Computed values

Formula	Theory	Remark	Thermochemical reaction threshold ΔE(0 K) [eV]
gas-phase dissociative electron attachment e⁻ + Si(allyl)H3 → SiH3⁻ + allyl	B2GP-PLYP-D3(BJ)//ωB97X-D3(BJ)	not checked against measurements	1.78
the gas-phase dissociative electron attachment e⁻ + ZnEt2 → ZnEt⁻ + C2H5	r²SCAN-D4//ωB97X-D3(BJ)	not checked against measurements	1.87
gas-phase ion-pair formation e⁻ + SiCpF → SiF⁺ + Cp⁻ + e⁻	r²SCAN-D4//ωB97X-D3(BJ)	not checked against measurements	9.08
gas-phase dissociative electron attachment e⁻ + ZnMe(iPr) → Zn(iPr)⁻ + CH3	B2GP-PLYP-D3(BJ)//ωB97X-D3(BJ)	not checked against measurements	2.17
gas-phase dissociative ionization e⁻ + ZnCl(OiPr) → ZnCl + OiPr⁺ (rearranged) + 2 e⁻	B2GP-PLYP-D3(BJ)//ωB97X-D3(BJ)	not checked against measurements	9.24
gas-phase dissociative ionization e⁻ + SiMe3(NCO) → SiMe3⁺ + NCO + 2 e⁻	B2GP-PLYP-D3(BJ)//ωB97X-D3(BJ)	not checked against measurements	11.62
gas-phase ion-pair dissociation e⁻ + AlHCl2 → AlCl2⁺ + H⁻ + e⁻	PBE0-D3(BJ)//ωB97X-D3(BJ)	not checked against measurements	10.71
gas-phase dissociative ionization e⁻ + SnCl2(NMe3) → SnCl2⁺ + NMe3 + 2 e⁻	PBE0-D3(BJ)//ωB97X-D3(BJ)	not checked against measurements	10.99